DFT results

bare HfO2(-111) (monoclinic), reaction InMe2* → InMe* + Me* (further dissociation; following InMe3 → InMe2* + Me*; the grafted In is bonded to two O of the surface), calculated in a cell of 1.31 square nanometers / r2SCAN+rVV10 / new C-Hf bond length in the product: 2.39 angstrom